{"compound": "free-standing (100) slab of monoclinic (P21/c) HfO2 with 6 cation layers", "system": "with 2 adsorbed H2O per face in a 27 Å² surface unit cell", "method": "r²SCAN+rVV10", "remark": "not checked against measurements", "cation layer 1–2 spacing (surface layer = 1, avg. of both sides) [Å]": 2.256, "cation layer 2–3 spacing (surface layer = 1, avg. of both sides) [Å]": 2.780, "cation layer 3–4 spacing (surface layer = 1, avg. of both sides) [Å]": 2.242}
{"compound": "reaction Ti(CH3)2Cp2* → Ti(CH2)(CH3)Cp2* + H* on Si-terminated C54-TiSi2(111)", "method": "rev-vdW-DF2", "remark": "this method puts whole depositions too far uphill", "ΔE of reaction with adsorbates at infinite separation [eV]": -0.54}
{"compound": "near-interface In vacancy with 3 incorporated H atoms in an amorphous Al2O3/bixbyite In2O3(001) stack", "system": "at a depth of 3.7 Å from interface 1 in bixbyite In2O3", "method": "hybrid DFT (HSE06)", "remark": "one site in one model; not checked against measurements", "binding energy (positive if bound) relative to 3 separate atoms of interstitial H 7.3 Å into the bixbyite In2O3 (Fermi level at the VBM of bixbyite In2O3) [eV]": -0.66, "binding energy (positive if bound) relative to 3 separate atoms of interstitial H 7.3 Å into the bixbyite In2O3 (Fermi level at mid-gap of bixbyite In2O3) [eV]": 3.55, "binding energy (positive if bound) relative to 3 separate atoms of interstitial H 7.3 Å into the bixbyite In2O3 (Fermi level at the CBM of bixbyite In2O3) [eV]": 5.11}
{"compound": "calcium palladium silicide CaPdSi", "space_group": "P2_1/c, monoclinic", "system": "crystal structure from r2SCAN, cell edges b, a, c in order of increasing length", "method": "PBEsol + Boltzmann transport with a constant mean free path", "remark": "not checked against measurements", "transverse orbital magnetoresistance Δρ/ρ at Bλ = 100 T nm (averaged over three axes) [%]": 2.0, "transverse orbital magnetoresistance Δρ/ρ at Bλ = 1000 T nm (averaged over three axes) [%]": 52, "orbital magnetoresistance with field parallel to current (average of three axes, B times mean free path = 100 T nm) [%]": 1.0, "orbital magnetoresistance with field parallel to current (average of three axes, B times mean free path = 1000 T nm) [%]": 21}
{"compound": "the gas-phase dissociation SO(OH)2⁻ (in loosely held pieces) → SO(OH) + OH⁻", "system": "parent molecule: sulfurous acid", "method": "ωB97M-V//ωB97X-D3(BJ)", "remark": "not checked against measurements", "fragmentation energy at 0 K [eV]": 3.30}
{"compound": "clean (0001) facet of Ru", "system": "reaction Hf(NMe2)4 → Hf(NMe2)3* + NMe2* (Hf(NMe2)4 = tetrakis(dimethylamido)hafnium) at a full inhibitor layer of butylphosphonic acid (bound by BuPO3H2 → PC4H10O3* + ½ H2; 5.7 per nm²), less one molecule per cell,, at a gas pressure of 10 Pa, in a 1.57 nm² simulation cell", "method": "transition-state theory on rev-vdW-DF2//r²SCAN+rVV10", "remark": "not checked against measurements; a surface atom is drawn up, over an unknown barrier; from a constrained structure, not a true saddle; the reference layer relaxed to a lower form; with estimated vibrations", "log10 of the first-order rate constant for reaction of the adsorbed species, in s⁻¹, at 250 °C": -55.8}
{"compound": "zirconium carbide ZrC", "space_group": "Fm-3m, cubic", "system": "Cu_i migration", "method": "DFT (r2SCAN)", "copper Bader net charge in the minimum-energy state [e]": 0.11, "magnetic moment of Cu in the lowest-energy state [μB]": 0.0, "defect relaxation volume in the ground state [Å³]": 15.6, "shortest Cu-C distance in the lowest-energy state [Å]": 2.06, "shortest Cu-Zr distance in the lowest-energy state [Å]": 2.31}
{"compound": "adsorbed SiH4 on bare W(110)", "system": "coverage 0.88 per nm², reacted: split into SiH3 (on W) and H (on W), 1 Si-H bond opened", "method": "rev-vdW-DF2", "remark": "the same calculation in r2SCAN+rVV10 missed its lab check; other products may be lower", "reactive adsorption energy from the gas (negative if exothermic) [eV]": -3.06}
{"compound": "Sr-doped monoclinic HfO2 (P21/c) with Sr on 3.12% of cation sites and charge-compensating vacancies on 1.56% of O sites", "system": "epitaxial constraint: polar phase (111), biaxial strain -2%, orientation of lowest energy for this phase, 1 SQS, Hf31SrO63", "method": "DFT-PBEsol", "remark": "not checked against measurements; the monoclinic phase is strongly distorted", "smallest pseudocubic lattice constant [Å]": 5.036, "intermediate pseudocubic lattice parameter [Å]": 5.139, "pseudocubic long-axis length [Å]": 5.345}
{"compound": "TiNI adsorbed on N/Ti-terminated TiN(100)", "method": "RPBE//rev-vdW-DF2", "remark": "the same calculation in rev-vdW-DF2 missed its lab check", "formation energy relative to Ti(s), HI(g), NH3(g) and H2(g) [eV]": -1.04}
{"compound": "ferroelectric LiTaO3", "space_group": "R3c", "system": "interstitial Ru", "method": "DD-RSH-CAM", "remark": "a lower state may be missing; less sure for a partly filled d or f shell; an unsure finite-size correction; the carriers may be the host's own; a charge may not be stable; this method missed its lab check", "trap level Et − Ev (+6/+5) [eV]": 0.72, "trap depth Ec − Et (+6/+5) [eV]": 5.90}
{"compound": "underdense amorphous InGaZnO4 of density 4.75 g/cm³", "system": "O atom (bonded to 3 In; 3.95 Å from the defect) at an O vacancy holding two H (charge +2; as one H on metal and a hydroxyl; the missing O was bonded to 1 Ga and 2 Zn; nearest metals Ga at 1.8 Å, Zn at 2.5 Å, Zn at 2.8 Å, In at 3.1 Å and Ga at 3.7 Å)", "method": "DFT (r2SCAN)", "remark": "not checked against measurements; a learned potential made the glass; without the cell's charged background, about 0.2 eV higher per unit of positive charge; with the core hole its sign may differ", "initial-state contribution to the O 1s binding energy shift from the average over O atoms in the defect-free film [eV]": 0.27, "O 1s binding energy shift in the initial-state approximation, relative to the same atom without the defect [eV]": 0.18}